Computed values

We ran r2SCAN+rVV10 on a neutral Se vacancy in Cu2SiSe3 [Cc] (Se-rich) and found that its defect formation enthalpy ΔH_f is 2.1 eV.

When orthorhombic InS [Pnnm] is calculated with G0W0 with the Wannier-Mott model (from r2SCAN) (remark: with the binding by the Wannier-Mott model), the lowest zero-momentum exciton energy E_X (G0W0/BSE) is 2.62 eV.